{"formula": "Ge2 Ir7 Si2", "sg": "No. 156", "xc": "LDA", "D(E) averaged from about 0.4 eV below to about 0.4 eV above E_F [states/eV per atom]": 0.530}
{"formula": "Al3 Cu1 In2 O8", "sg": "No. 8", "case": "+0.8% biaxial strain in the (001) plane", "xc": "LDA", "D(E) averaged from about 0.4 eV below to about 0.4 eV above E_F [states/eV per atom]": 0.112, "largest on-site spin moment [Bohr magnetons]": 0.065}
{"formula": "Al10 Ba10 In1 Pb1", "sg": "No. 25", "xc": "PBE", "D(E) averaged from about 0.4 eV below to about 0.4 eV above E_F [states/eV per atom]": 0.573}
{"formula": "Ca1 Cr4 S8", "sg": "No. 166", "case": "spins ferromagnetic", "xc": "r2SCAN", "remark": "doubtful", "D(E) averaged from about 0.4 eV below to about 0.4 eV above E_F [states/eV per atom]": 0.436, "spin polarization near E_F [%]": 91.73}
{"formula": "Bi2Se", "sg": "P-3m1", "case": "+3.6% uniaxial strain along [11-20], other dimensions held", "xc": "PBE+D3(BJ)", "remark": "doubtful", "D(E) averaged from about 0.4 eV below to about 0.4 eV above E_F [states/eV per atom]": 0.474, "strain energy [meV per atom]": 8.344}
{"formula": "iron (Fe)", "sg": "No. 139", "case": "+3.38% shear strain between [110] and [001]", "measured": "unstrained Fe (γ, Fm-3m): ordered moment 0.7 μB (for Fe, neutron diffraction)", "xc": "PBE", "D(E) averaged from about 0.4 eV below to about 0.4 eV above E_F [states/eV per atom]": 1.274, "largest on-site spin moment [Bohr magnetons]": 1.571, "strain energy [meV per atom]": 6.451, "τ_shear [GPa]": 5.587}
{"formula": "O8 Ta3 W1", "sg": "No. 10", "xc": "r2SCAN", "D(E) averaged from about 0.4 eV below to about 0.4 eV above E_F [states/eV per atom]": 0.339}
{"formula": "Ag1 Cu1 O4", "sg": "No. 74", "case": "-2% uniaxial strain along [010]", "xc": "LDA", "D(E) averaged from about 0.4 eV below to about 0.4 eV above E_F [states/eV per atom]": 0.713, "largest on-site spin moment [Bohr magnetons]": 0.000}
{"formula": "Hf1 N3 Nb1 Zr1", "sg": "No. 164", "case": "-3% biaxial strain in the (0001) plane", "xc": "PBE", "D(E) averaged from about 0.4 eV below to about 0.4 eV above E_F [states/eV per atom]": 0.317}
{"formula": "Ir1 Ni1 Ru2 Si8", "sg": "No. 160", "xc": "vdW-DF-cx", "D(E) averaged from about 0.4 eV below to about 0.4 eV above E_F [states/eV per atom]": 0.392}
{"formula": "ordered Co2Sb0.75As0.25", "sg": "No. 99", "case": "no spin", "xc": "LDA", "remark": "doubtful", "D(E) averaged from about 0.4 eV below to about 0.4 eV above E_F [states/eV per atom]": 1.496}
{"formula": "titanium aluminum carbide 312 MAX phase", "case": "-2% biaxial strain in the (0001) plane", "xc": "PBEsol", "remark": "doubtful: the average over energy may be far from the value at the Fermi level itself, and can even change the other way", "D(E) averaged from about 0.4 eV below to about 0.4 eV above E_F [states/eV per atom]": 0.337}
{"formula": "TaVNbCN2", "sg": "Amm2", "xc": "PBEsol", "D(E) averaged from about 0.4 eV below to about 0.4 eV above E_F [states/eV per atom]": 0.305}
{"formula": "W2V2SeTe7", "sg": "Pm", "case": "on the lattice of W2Mo2SeTe7", "xc": "LDA", "D(E) averaged from about 0.4 eV below to about 0.4 eV above E_F [states/eV per atom]": 0.518}
{"formula": "C2 Nb1 Si1", "sg": "No. 156", "xc": "LDA", "D(E) averaged from about 0.4 eV below to about 0.4 eV above E_F [states/eV per atom]": 0.372}
{"formula": "Ag6 Au5 In3", "sg": "No. 156", "case": "-0.75% biaxial strain in the (0001) plane", "xc": "PBEsol", "D(E) averaged from about 0.4 eV below to about 0.4 eV above E_F [states/eV per atom]": 0.267, "mean in-plane stress σ_∥ (positive = tensile) [GPa]": -1.024}
{"formula": "S3 Se5 Sn2 W2", "sg": "No. 156", "case": "at 8 GPa", "xc": "PBE+D3(BJ)", "D(E) averaged from about 0.4 eV below to about 0.4 eV above E_F [states/eV per atom]": 0.297}
{"formula": "In3 Li5 O4", "sg": "No. 8", "xc": "PBEsol", "remark": "doubtful", "D(E) averaged from about 0.4 eV below to about 0.4 eV above E_F [states/eV per atom]": 0.105}
{"formula": "C1 Ge5 Hf2 Si4", "sg": "No. 156", "xc": "r2SCAN", "D(E) averaged from about 0.4 eV below to about 0.4 eV above E_F [states/eV per atom]": 0.532}
{"formula": "S4 Sn1 Zr1", "sg": "No. 12", "xc": "vdW-DF-cx", "D(E) averaged from about 0.4 eV below to about 0.4 eV above E_F [states/eV per atom]": 0.122}
{"formula": "NbW3S2Se6", "sg": "P3m1", "case": "+3.6% biaxial strain in the (0001) plane", "xc": "LDA", "D(E) averaged from about 0.4 eV below to about 0.4 eV above E_F [states/eV per atom]": 0.233}
{"formula": "Al2 Co1 Rh1", "sg": "No. 44", "case": "on the lattice of CoNiAl2", "xc": "PBE", "remark": "doubtful", "D(E) averaged from about 0.4 eV below to about 0.4 eV above E_F [states/eV per atom]": 0.350}
{"formula": "Al12 Cr1 Mo1 Ti2", "sg": "No. 123", "case": "+2.25% uniaxial strain along [100]", "xc": "r2SCAN", "D(E) averaged from about 0.4 eV below to about 0.4 eV above E_F [states/eV per atom]": 0.325, "spin polarization near E_F [%]": -13.21, "largest on-site spin moment [Bohr magnetons]": 2.722}
{"formula": "Mn1 Zn3", "sg": "No. 123", "measured": "Mn1 Zn3 (α): ordered moment 2.5 μB (for Mn, neutron diffraction)", "xc": "LDA", "D(E) averaged from about 0.4 eV below to about 0.4 eV above E_F [states/eV per atom]": 0.395, "largest on-site spin moment [Bohr magnetons]": 2.892}
{"formula": "Al2 C4 Ti3 W3", "sg": "No. 156", "xc": "PBE", "D(E) averaged from about 0.4 eV below to about 0.4 eV above E_F [states/eV per atom]": 0.389}
{"formula": "Fe6 Ge6 Sc1", "sg": "No. 191", "case": "no spin", "xc": "r2SCAN", "remark": "doubtful", "D(E) averaged from about 0.4 eV below to about 0.4 eV above E_F [states/eV per atom]": 1.269}
{"formula": "C1 Hf4 N2", "sg": "No. 66", "xc": "PBEsol", "D(E) averaged from about 0.4 eV below to about 0.4 eV above E_F [states/eV per atom]": 0.475, "energy difference ΔE with respect to the I-4m2 ordered configuration [meV per atom]": 0.780}
{"formula": "Nb4V2C3N3", "sg": "P3m1", "case": "+1% biaxial strain in the (11-20) plane", "xc": "r2SCAN+rVV10+SOC", "D(E) averaged from about 0.4 eV below to about 0.4 eV above E_F [states/eV per atom]": 0.500}
{"formula": "Li1 O13 Ti8", "sg": "No. 148", "case": "at 2 GPa", "xc": "PBE", "D(E) averaged from about 0.4 eV below to about 0.4 eV above E_F [states/eV per atom]": 0.290}
{"formula": "stannite-type Cu2FeGeSe4", "xc": "PBEsol", "D(E) averaged from about 0.4 eV below to about 0.4 eV above E_F [states/eV per atom]": 0.400, "largest on-site spin moment [Bohr magnetons]": 2.908}
{"formula": "Fe2 Mn1 Pd4 Pt5", "sg": "No. 25", "case": "+1% uniaxial strain along [010]", "xc": "PBE", "D(E) averaged from about 0.4 eV below to about 0.4 eV above E_F [states/eV per atom]": 0.859, "spin polarization near E_F [%]": -21.94, "largest on-site spin moment [Bohr magnetons]": 3.905}
{"formula": "hollandite KRu4O8", "case": "+1% uniaxial strain along [001]", "xc": "PBEsol", "D(E) averaged from about 0.4 eV below to about 0.4 eV above E_F [states/eV per atom]": 0.682}